Calculations on Cu1 Ga1 S1 Se1 (space group I212121, #24) (3 + 3 superlattice) with BLYP yield a hole effective mass (harmonic mean over directions) of 0.187 m_e.
With DFT-PBEsol, we obtain for C3 Si2 Ti1 (space group P63mc, #186) a me* of 0.91 m_e.
With PET-OMat-S (machine-learned potential), we obtain for Au1 Co1 Fe2 (space group Pmmm, #47) a volume of 13 Å³/atom.
With HSE06@PBE, we obtain for a sheet of PtS2 (two layers, parallel, S over S) an ionization potential of 6.6 eV.